Calculated properties

| compound | symmetry | system | method | remark | result |
|---|---|---|---|---|---|
| one hafnium atom incorporated in MnP-type RhSi at the silicon lattice site 1.4 Å below the (011) surface terminated by silicon | - | lattice constants ordered b < a < c | rev-vdW-DF2 | this method missed its lab check on pure metals; a whole plane shifted sideways, so it may depend on the slab's size; reference state: a whole plane shifted sideways, so it may depend on the slab's size | segregation energy (from the like site 4.2 Å deep, negative if this site is favored) -0.09 eV |
| Mo | Im-3m, No. 229 | Mg on Mo's site at the top of the slip by 1/2[11-1] on (112) | r²SCAN | not checked against measurements | segregation energy (on the site nearest the fault plane, negative if bound) -0.432 eV |
| AlNi | Pm-3m, No. 221 | Cr on Ni's site at the antiphase boundary on (110), R = 1/2[1-11], after in-plane sliding away from the ideal structure | PBEsol on r2SCAN geometries | not checked against measurements; this method finds another magnetic state | segregation energy (on the site nearest the fault plane, negative if bound) -0.115 eV |
| TiSi₂ | Fddd, No. 70 | V on Ti's site at the stacking fault on (001), R = 1/4[110], b < a < c setting | RPBE on r2SCAN geometries | not checked against measurements | segregation energy (on the site nearest the fault plane, negative if bound) -0.012 eV; segregation energy (on the lowest site near the fault, negative if bound) -0.023 eV |
| Al | Fm-3m, No. 225 | Pb on Al's site at the intrinsic stacking fault on (111) | PBEsol on rescaled r2SCAN geometries (VASP) | not checked against measurements | segregation energy (on the site nearest the fault plane, negative if bound) -0.129 eV |
| Ti in place of one Ni atom 0.7 Å below the Si-terminated NiSi2(111) surface | - | - | RPBE on rescaled rev-vdW-DF2 geometries | the same calculation in rev-vdW-DF2 missed its lab check on pure metals; reference state: a whole plane shifted sideways, so it may depend on the slab's size | segregation energy (from the like site 3.8 Å deep, negative if this site is favored) -0.70 eV |
| SiC | F-43m, No. 216 | Te on Si's site at the coherent twin boundary on (111), twinned by rotation, not reflection, net charge 0 | PBEsol on r2SCAN geometries | not checked against measurements; the reference site may not be converged; the charge may not stay on the guest; a lower structure may be missing | segregation energy (on the site nearest the fault plane, negative if bound) 0.544 eV; segregation energy (on the lowest site near the fault, negative if bound) 0.387 eV |
| Ru | P6₃/mmc, No. 194 | Ir on Ru's site at the top of the slip by 1/3[-12-10] on (10-10) | r²SCAN | not checked against measurements; the reference site may not be converged | segregation energy (on the site nearest the fault plane, negative if bound) -0.015 eV |
| S in place of one Rh atom 0.7 Å below the stepped Rh(211) surface | - | S relaxes off the site | rev-vdW-DF2 | this method missed its lab check on pure metals; metastable, as a structure with a displaced host atom lies over 1 eV lower; reference state: run without spin, though it may be magnetic | segregation energy (from the like site 4.5 Å deep, negative if this site is favored) -2.01 eV |
| Ir | Fm-3m, No. 225 | Pd on Ir's site at the coherent twin boundary on (111) | RPBE on r2SCAN geometries | not checked against measurements | segregation energy (on the site nearest the fault plane, negative if bound) -0.090 eV |
| InAs | F-43m, No. 216 | Ge on As's site at the coherent twin boundary on (111), twinned by rotation, not reflection, net charge -1 | HSE06 on r2SCAN geometries | not checked against measurements | segregation energy (on the site nearest the fault plane, negative if bound, from the side of the polar fault on which the guest's energy is lower) 0.020 eV; segregation energy (on the lowest site near the fault, negative if bound, from the side of the polar fault on which the guest's energy is lower) 0.007 eV |
| single Ta-for-Co substitution 0.2 Å under the mixed Al–Co termination of CoAl(110) | - | - | BEEF-vdW on rescaled rev-vdW-DF2 geometries | the same calculation in rev-vdW-DF2 missed its lab check on pure metals; reference state: run without spin, though it may be magnetic | segregation energy (from the like site 4.1 Å deep, negative if this site is favored) -1.17 eV |
| MoSi2 | I4/mmm | Hf on Mo's site at the stacking fault on (110), with a shift of 1/4[1-11] | r²SCAN | not checked against measurements | segregation energy (on the site nearest the fault plane, negative if bound) -0.238 eV; segregation energy (on the lowest site near the fault, negative if bound) -0.239 eV |
| Ta | Im-3m, No. 229 | Mo on Ta's site at the coherent twin boundary on (112), after shear displacement parallel to the boundary plane, starting from the ideal structure | RPBE on r2SCAN geometries | not checked against measurements | segregation energy (on the site nearest the fault plane, negative if bound) 0.233 eV; segregation energy (on the lowest site near the fault, negative if bound) -0.005 eV |
| Cu | Fm-3m, No. 225 | Mg on Cu's site at the top of the slip by 1/2[1-10] on (110) | r²SCAN | not checked against measurements | segregation energy (on the site nearest the fault plane, negative if bound) -0.099 eV; segregation energy (on the lowest site near the fault, negative if bound) -0.115 eV |
| GaN | P63mc | Sb on N's site at the inversion domain boundary of the type IDB* on (10-10), charge 0 | r²SCAN | not checked against measurements | segregation energy (on the site nearest the fault plane, negative if bound) 0.181 eV; segregation energy (on the lowest site near the fault, negative if bound) -0.043 eV |
| AlAs | F-43m, No. 216 | Ge on As's site at the intrinsic stacking fault on (111), q = -1 | r²SCAN | not checked against measurements | segregation energy (on the site nearest the fault plane, negative if bound, from the side of the polar fault on which the guest's energy is lower) 0.020 eV; segregation energy (on the lowest site near the fault, negative if bound, from the side of the polar fault on which the guest's energy is lower) -0.002 eV |
| Ag | Fm-3m, No. 225 | Pt on Ag's site at the top of the slip by 1/6[11-2] on (111) | RPBE on r2SCAN geometries | not checked against measurements | segregation energy (on the site nearest the fault plane, negative if bound) 0.037 eV; segregation energy (on the lowest site near the fault, negative if bound) -0.001 eV |
| AlN | P6₃mc, No. 186 | Si on Al's site at the I1 stacking fault on (0001), q = +1 | HSE06 on r2SCAN geometries | not checked against measurements | segregation energy (on the site nearest the fault plane, negative if bound, from the side of the polar fault on which the guest's energy is lower) 0.066 eV; segregation energy (on the lowest site near the fault, negative if bound, from the side of the polar fault on which the guest's energy is lower) 0.004 eV |
| RuAl | Pm-3m | W on Al's site at the top of the slip by [001] on (110) | RPBE on r2SCAN geometries | not checked against measurements; the reference site may not be converged; the straight path's top, though a path that relaxes sideways is lower | segregation energy (on the site nearest the fault plane, negative if bound) 0.839 eV; segregation energy (on the lowest site near the fault, negative if bound) 0.019 eV |
| one ruthenium atom incorporated on the cobalt sublattice of CoSi₂ at 0.7 Å below the silicon-terminated (111) face | - | - | r2SCAN+rVV10 on rescaled rev-vdW-DF2 geometries | the same calculation in rev-vdW-DF2 missed its lab check on pure metals; the thin clean slab is slightly more stable with its upper planes slid; reference state: a whole plane shifted sideways, so it may depend on the slab's size | segregation energy (from the like site 3.8 Å deep, negative if this site is favored) -0.38 eV |
| TaSi₂ | P6₂22, No. 180 | Sb on Si's site at the stacking fault on (0001), one half-crystal displaced by 1/6[2-1-10] relative to the other | RPBE on r2SCAN geometries | not checked against measurements | segregation energy (on the site nearest the fault plane, negative if bound) -0.208 eV; segregation energy (on the lowest site near the fault, negative if bound) -0.498 eV |
| AlRh | Pm-3m, No. 221 | Nb on Al's site at the antiphase boundary on (110), R = 1/2[1-11], after in-plane sliding away from the ideal structure | PBEsol on r2SCAN geometries | not checked against measurements | segregation energy (on the site nearest the fault plane, negative if bound) -0.924 eV |
| one C atom filling a single Co vacancy 0.1 Å beneath the Co/Si-terminated (100) facet of CoSi | - | C displaced from the lattice site after relaxation | rev-vdW-DF2 | this method missed its lab check on pure metals; reference state: run without spin, though it may be magnetic | segregation energy (from the like site 4.3 Å deep, negative if this site is favored) -2.07 eV |